Simulation summary

A Ga atom (bonded to 4 O; 3.26 Å from the defect) at an O vacancy holding one H (charge +1; as H on metal; the missing O was bonded to 1 In and 3 Zn; nearest metals Zn at 1.8 Å, Zn at 2.0 Å, In at 2.2 Å, Zn at 2.6 Å and Ga at 3.3 Å) in amorphous InGaZnO4 was studied in LAK on r2SCAN geometries (remark: such values missed their lab check; a learned potential made the glass; the sign means little, as η is near 1), where its quadrupole coupling C_Q of ⁷¹Ga equals 10.6 MHz.

Within LAK on r2SCAN geometries, a Ga atom (bonded to 5 O at 1.90 to 2.00 Å) in amorphous indium gallium zinc oxide with an atomic ratio of In:Ga:Zn = 2:1:1 (defect-free, quenched sample 6) (remark: such values missed their lab check; a learned potential made the glass) is found to have a quadrupole coupling C_Q of ⁷¹Ga of 17.0 MHz.